Calculated properties

We ran optB88-vdW//rev-vdW-DF2 on the decomposition of surface-bound CCCCC to surface-bound CCC and C2 on silicon-terminated TaSi2(10-12) (remark: the same calculation in rev-vdW-DF2 missed its lab check; the surface itself rearranges) and found that its activation barrier from the adsorbed reactant is 0.68 eV.
We ran HSE06 on r2SCAN geometries on the 24 Zn atoms in amorphous InGaZnO_x (In/Ga/Zn molar ratio 3/1/2) (no defects, quench #7) (remark: such values missed their lab check; a learned potential made the glass) and found that its mean size of the quadrupole coupling C_Q of ⁶⁷Zn (over all) is 21.4 MHz, its mean size of the quadrupole coupling C_Q of ⁶⁷Zn (over the 18 bonded to 4 O) is 20.5 MHz and its mean size of the quadrupole coupling C_Q of ⁶⁷Zn (over the 5 bonded to 5 O) is 19.4 MHz.
When an In atom (neighbours O at 2.06, 2.11, 2.12, 2.18 and 2.23 Å; nearest metal Zn at 3.02 Å) in low-density amorphous InGaZnO4 (5.24 g/cm³) (no defects, quench #4) is calculated with r2SCAN ΔSCF (remark: not checked against measurements; a learned potential made the glass), the core-level In 3d binding-energy shift (relative to its element's mean in the defect-free film) is -0.25 eV.
When an O atom (bonded to 2 In and 2 Zn; 3.10 Å from the defect) at interstitial H (charge +1; as a hydroxyl; nearest metals Zn at 2.4 Å, In at 2.6 Å, Ga at 2.6 Å, In at 2.7 Å and In at 2.8 Å) in amorphous InGaZnO_x (In/Ga/Zn molar ratio 10/1/1) is calculated with DFT-r2SCAN (remark: such values missed their lab check; a learned potential made the glass), the quadrupole coupling C_Q of ¹⁷O is 2.93 MHz and the field-gradient asymmetry η is 0.39.
We ran HSE06-D3(BJ)//r2SCAN+rVV10 on the reaction SiH2Cl2(g) → SiHCl2* + H* (dissociative adsorption) at the two atoms of one dimer (bare Si and bare Si) on adsorbate-free Si(001)-(2×1) strained biaxially by −1.5% in the surface plane (2.29 nm² slab cell) (remark: r2SCAN+rVV10 missed its lab check on barriers) and found that its activation barrier (from the adsorbed state) is 0.27 eV, its transition-state energy (relative to the separated reactants) is -0.36 eV, its reverse barrier is 2.13 eV and its overall barrier (largest rise from any state to a later one) is 0.27 eV.
When the reaction O-H* + HfCl4 → O-HfCl3* + HCl on a-Al2O3 (7.2 OH/nm²) (lateral cell area: 1.11 nm²) is calculated with r2SCAN+rVV10 (remark: this method missed its lab check on barriers; includes a surface proton's move; one patch of a glass that a learned potential made; other bonds change too; the saddle may be that of another motion; the slab has a lower form), the activation barrier (from the adsorbed state) is 0.92 eV.
We ran DFT-HSE06 on F_O in a-Ga2O3 (at an O site with original Ga–O bond lengths of 1.79, 1.86 and 1.98 Å) (remark: a learned potential made the glass; not checked against measurements; one site in one model) and found that its reaction energy of filling the O vacancy (negative if favourable) (from ½F2, charge 0 when empty and +1 when filled, Fermi level at the conduction band minimum) is -3.18 eV and its reaction energy of filling the O vacancy (negative if favourable) (from ½F2, charge +2 when empty and +1 when filled, Fermi level at the conduction band minimum) is -5.87 eV.
We ran optB88-vdW//rev-vdW-DF2 on CH3CHCHC* dissociation to CH3CCHC* + H* at the (0001) surface of cobalt (remark: not checked against measurements) and found that its reaction energy (each species adsorbed separately) is 0.00 eV.
When Fe_Zr in baddeleyite (ZrO2) (charge -1, spin 5/2, about C1 symmetry, nucleus: Zr with 7 O at 2.03 to 2.31 Å, 3.83 Å from the atom with the most spin) is calculated with PBEsol on HSE06 geometries, the net spin on the atom (in its Voronoi cell) is 0.016 electrons.
When Si–N bond cleavage in the silicon oxynitride cluster model Si(OSiH3)3-NHSiH3 by HF in aqueous solution (3 additional explicit water molecules, 1 M etchant, associative mechanism) is calculated with r2SCAN-D4/SMD//B3LYP-D4 (remark: this method missed its lab check; the change with temperature is unreliable; ωB97M-V's Si-N barriers are far below those from measured etch rates), the log10 of the Eyring rate per bond in s⁻¹ (80 °C, 1 mol/L of etchant) is 3.5.
We ran RPBE on rescaled r2SCAN geometries on the W-B pair (W on Cu's site and interstitial B) in Cu (Fm-3m) (108-site supercell) (remark: not checked against measurements; the lone B has another site of nearly the same energy; only an order of magnitude, with no vibrational entropy) and found that its log10 of the equilibrium pairing constant (the pairs' concentration over the product of the lone atoms', all per host atom, in dilute solution at 100 °C) is 9.8 and its log10 of the equilibrium pairing constant (the pairs' concentration over the product of the lone atoms', all per host atom, in dilute solution at 400 °C) is 5.8.
When the BCl2⁺ + O2CH + 2e⁻ channel in electron ionization of gas-phase BCl2(O2CH) is calculated with ωB97M-V//ωB97X-D3(BJ) (remark: not checked against measurements), the thermochemical threshold energy at 0 K is 12.91 eV.
We ran PBEsol ΔSCF on r2SCAN+rVV10 geometries on a C atom (in C6H10; bonded to 2 H and 2 C; one of 2 alike) of reacted 3-hexyne (turned into C7H13 (with CH3 from the slab, on Si)) on CH3-functionalized a-SiO2 with 4.1 Si-CH3 sites per nm² (θ = 0.69 nm⁻²) (remark: its lab check passed, but had no case like this; one small patch, and a learned potential made the glass; other products may be lower) and found that its core-level C 1s binding energy (from the vacuum level of the adsorbate-free surface, calibrated to one measured line) is 289.41 eV.
When an ordered monolayer of the thiol C10H5F17S (R-SH → RS* + ½ H2, R = 1H,1H,2H,2H-perfluorodecyl) on pristine Au(111) (molecules packed at 2.75 per nm², 1 to a cell) is calculated with optB88-vdW on rev-vdW-DF2 geometries (remark: not checked against measurements; without the metal adatoms that real thiolates bind; without the herringbone reconstruction), the reaction energy per molecule (from the uncoated surface and the gas, negative if favourable) is -1.70 eV.
When an isolated neutral Nb–Pd atom pair (lowest-energy state found, with respect to the isolated atoms) is calculated with scalar-relativistic PBE0 (remark: not checked against measurements), the interaction energy (2.2 Å apart) is -2.043 eV.
When a 4-layer stack of BN in Ab Ca Bc Cb stacking (anion positions in capital letters, lowest atomic plane first) is calculated with rev-vdW-DF2 (remark: not checked against measurements), the lattice constant (fixed at the lone layer's) is 2.509 Å, the interlayer binding energy (per interface) is 21.10 meV/Å², the electrostatic potential step (vacuum above minus below) is -278.9 mV and the out-of-plane 2D polarization (positive upward) is -2.469 pC/m.
We ran binary-encounter-Bethe (BEB) theory on Hartree-Fock orbitals with an ωB97M-V threshold on gaseous Ti(OH) (name: hydroxotitanium) (remark: not checked against measurements; Hartree-Fock's electronic state may differ from DFT's; a ground state's spin is unsure) and found that its total electron-impact ionization cross section at 50 eV is 6.14 Å², its total electron-impact ionization cross section at 70 eV is 6.28 Å², its total electron-impact ionization cross section at 100 eV is 6.07 Å², its total electron-impact ionization cross section at 200 eV is 4.91 Å², its total electron-impact ionization cross section at 500 eV is 2.98 Å² and its total electron-impact ionization cross section at 1000 eV is 1.84 Å².
When a surface Ru atom (bonded to 6 Al and 4 Ru, and to Ti of the adsorbate; 0.1 Å below the adsorbate-free surface's top heavy atom) beside reacted TiCl4 (split into Cl3Ti (on Al and Ru) and Cl (on Al and Ru)) on clean RuAl(110) surface (θ = 1.00 nm⁻²) is calculated with r2SCAN ΔSCF on r2SCAN+rVV10 geometries (remark: its lab check passed, but had no case like this; other products may be lower), the core-level Ru 3d5/2 binding-energy shift (relative to the substrate's own line) is 0.46 eV, the initial-state part of the Ru 3d5/2 shift (relative to the substrate's own line) is 0.19 eV and the final-state (screening) part of the Ru 3d5/2 shift (relative to the substrate's own line) is 0.27 eV.
When 3C-SiC (F-43m) containing 3.0×10²¹ cm⁻³ of substitutional Ga_Si (6.25% of the Si sublattice) (neutral dopants on a regular lattice, r2SCAN cell of the dopant-free crystal, SOC off) is calculated with LAK on r2SCAN geometries (remark: not checked against measurements), the spectral weight kept by the unfolded band (at the Fermi surface) is 70 %, the share of the band on Ga (at the Fermi surface) is 8.2 % and the share of the band on the replaced atom before doping (at the Fermi surface) is 1.8 %.
We ran harmonic transition-state theory on r2SCAN+rVV10//rev-vdW-DF2 on Mo(NH2)Cl4* → MoCl4* + NH2* on the Mo/N-terminated β-Mo2N(001) surface (remark: the same calculation in rev-vdW-DF2 missed its lab check on barriers; may include the slab's own magnetism) and found that its log10 of the forward rate constant in s⁻¹ (200 °C) is 1.2, its log10 of the forward rate constant in s⁻¹ (300 °C) is 3.3, its log10 of the forward rate constant in s⁻¹ (400 °C) is 4.7 and its log10 of the backward rate constant in s⁻¹ (300 °C, per site at unit coverages) is -0.3.
We ran r2SCAN (VASP) on Cu substituting for Al at an intrinsic stacking fault (ISF) on (111) in Al (Fm-3m) (remark: this method missed its lab check) and found that its change in the fault energy per 1% of sites (estimated for a dilute random solution) is 3.5 mJ/m².
When a Zn atom (bonded to 3 O at 1.85 to 1.99 Å) in amorphous InGaZnO_x (In/Ga/Zn molar ratio 1/1/2) (no defects, quench #2) is calculated with LAK on r2SCAN geometries (remark: such values missed their lab check; a learned potential made the glass), the quadrupole coupling C_Q of ⁶⁷Zn is 53.7 MHz.
When an O atom (bonded to 4 Zn; 3.67 Å from the defect) at interstitial H (charge -1; as a hydroxyl; nearest metals Zn at 2.2 Å, Zn at 2.3 Å, In at 2.5 Å, Zn at 2.7 Å and Zn at 2.9 Å) in amorphous InGaZnO_x (In/Ga/Zn molar ratio 1/1/4) is calculated with LAK on r2SCAN geometries (remark: such values missed their lab check; a learned potential made the glass; metals trap two of the electrons, and in HSE06 such forms are almost never as stable as charge +1; includes a lasting rearrangement of the glass; the sign means little, as η is near 1), the quadrupole coupling C_Q of ¹⁷O is 2.21 MHz.
We ran PBEsol + a Boltzmann size-effect model on PtIn2 (Fm-3m) (monocrystalline, zero surface specularity, mean over crystallographic orientations) (remark: not checked against measurements; its bulk resistivity comes from a calculation that missed its lab check) and found that its thin-film resistivity at 295 K (5 nm thick) is 14.1 μΩ cm, its thin-film resistivity at 295 K (10 nm thick) is 10.0 μΩ cm, its thin-film resistivity at 295 K (20 nm thick) is 7.81 μΩ cm and its thin-film resistivity at 295 K (50 nm thick) is 6.41 μΩ cm.
We ran ωB97M-V/SMD//B3LYP-D4 on aqueous-phase scission of the gallium–antimony bond in GaCl2(H2O)-SbH2 (a molecular model for GaSb) by the OH⁻ ion (with 3 extra water molecules treated explicitly, 1 mol L⁻¹ etchant, via hydrolysis) (remark: this method missed its lab check; the metal has fewer neighbors than in many solids, so may react far more easily than its film; the metal may hold too few waters; ωB97M-V's barriers on metals are below measured ones) and found that its Gibbs energy barrier at 25 °C (largest rise from the reactants or any minimum reached first) is 170.9 kJ/mol and its log10 of the Eyring rate per bond in s⁻¹ (25 °C, 1 mol/L of etchant) is -17.1.
When polar orthorhombic (Pca21) Hf0.5Zr0.5O2 with Cr on 6.25% of the cation sites and compensating vacancies on 1.56% of the O sites (stress-free, one quasi-random Hf15Zr15Cr2O63 cell) is calculated with DFT (LDA) (remark: not checked against measurements), the mean optical permittivity is 5.45.
We ran transition-state theory on rev-vdW-DF2//r2SCAN+rVV10 on the reaction [C5H9O2]* + Hf(NMe2)4 → NMe2* + [C5H9O2]Hf(NMe2)3* (Hf(NMe2)4 = tetrakis(dimethylamido)hafnium) at a full inhibitor layer of pivalic acid (bound by tBuCOOH + OH* → C5H9O2* + H2O; 3.3 per nm²) on a-HfO2 (6.7 OH/nm²) (at a gas pressure of 10 Pa, in a 1.19 nm² simulation cell) (remark: not checked against measurements; a chelated product may be lower; a higher saddle may lie on the way; a product has no bond to the surface, and might desorb; an unconfirmed saddle; one patch of a glass that a learned potential made; with estimated vibrations) and found that its log10 of the reverse rate constant in s⁻¹ (250 °C) is 1.2.
We ran harmonic transition-state theory on optB88-vdW//rev-vdW-DF2 on the reaction cyclo[CCCHCHCHCH]* → CCHCHCHCHC* on Si-terminated Mo3Si(110) (remark: the same calculation in rev-vdW-DF2 missed its lab check on barriers) and found that its log10 of the forward rate constant in s⁻¹ (200 °C) is -2.1, its log10 of the forward rate constant in s⁻¹ (300 °C) is 0.7, its log10 of the forward rate constant in s⁻¹ (400 °C) is 2.6 and its log10 of the backward rate constant in s⁻¹ (300 °C) is 6.1.
We ran PBEsol + transition-state theory with r2SCAN vibrations on interstitial Al in CuAl2 (I4/mcm) (remark: the same calculation in r2SCAN missed its lab check on diffusion in compounds; its lowest form is Al on Cu's site plus Cu interstitial) and found that its log10 of the defect's own diffusion coefficient in cm²/s at 300 °C (in the basal plane) is -9.7.
We ran DFT-r2SCAN on an O atom (bonded to 1 In and 3 Zn; 3.25 Å from the defect) at an O vacancy holding two H (charge +2; as one H on metal and a hydroxyl; the missing O was bonded to 1 In and 2 Zn; nearest metals Zn at 1.9 Å, In at 2.2 Å, Zn at 2.4 Å, In at 3.1 Å and Zn at 3.6 Å) in amorphous InGaZnO_x (In/Ga/Zn molar ratio 2/1/3) (remark: such values missed their lab check; a learned potential made the glass) and found that its quadrupole coupling C_Q of ¹⁷O is 3.41 MHz and its field-gradient asymmetry η is 0.38.
When O-deficient site (V_O) with 2 F added, close to the monoclinic HfO2(001)/a-SiO2 interface (defect depth 0.2 Å from interface 1, host m-HfO2) is calculated with TASK (remark: one site in one model; includes a wider rearrangement of the stack; the same calculation in HSE06 missed its lab check), the transition level above valence band of monoclinic HfO2 (0/-2) is 5.20 eV.
We ran DFT-r2SCAN on (In, Nb) co-doped monoclinic ZrO2 (P21/c) with 12.5% In and 12.5% Nb on the cation sites (fully relaxed, single Zr24In4Nb4O64 SQS) (remark: not checked against measurements) and found that its mean optical permittivity is 4.97.